Ag2AuAl in C2/m by r²SCAN → average Bader charge of Ag -0.23 e, average Bader charge of Au -1.04 e, average Bader charge of Al 1.50 e
Na3LaNp2Se6 in C2/m by r²SCAN+rVV10 → average Bader charge of Na 0.86 e, average Bader charge of La 1.82 e, average Bader charge of Np 1.79 e, average Bader charge of Se -1.33 e